First-principles data

Formula  Symmetry  Method  Result
Cs2KLuCl6  Fm-3m  GGA-PBE  heat of formation -2.19 eV/atom
rhombohedral La2Rh3Ga  R-3m  r²SCAN  heat of formation -0.86 eV/atom
tetragonal Rb2PdS6  P42/m  r2SCAN+rVV10  calculated density 3.43 g/cm^3; energy relative to the most stable decomposition products 33 meV per atom; cohesive energy of the solid 3.38 eV/atom
orthorhombic Cs5GdS4  Pmmn  GGA-PBE  volume per atom 46.0 Å³/atom